Calculated properties

We ran RPBE//rev-vdW-DF2 on the reaction SiH4* → SiH3* + H* on Mo(110) precovered with 6.2 Br per nm² (1.12 nm² cell) (remark: an adsorbed state may be short-lived) and found that its activation energy of the reverse reaction from the separately adsorbed products is 0.88 eV. We ran rev-vdW-DF2 on the surface reaction SiH4* → SiH3* + H* over Rh(111) in the presence of 1.3 adsorbed acac groups per nm² (1.57 nm² cell, acac: acetylacetonate) (remark: this method missed its lab check on clean surfaces' barriers; a bond is so stretched that an adsorbate may be little more than its pieces; an adsorbed state may be short-lived; the path may rise further; only an estimate, as no saddle converged; further bonds break past the saddle) and found that its activation energy of the reverse reaction from the separately adsorbed products is 2.52 eV. When CHCO* dissociation to CHC* + O* on O/Ru(0001) with an initial coverage of 11.8 O atoms/nm² (supercell area of 1.02 nm²) is calculated with RPBE//rev-vdW-DF2, the activation energy of the reverse reaction from the separately adsorbed products is 1.80 eV and the transition-state destabilisation relative to the clean surface, both energies referenced to the gas (positive = less stable) is 2.80 eV.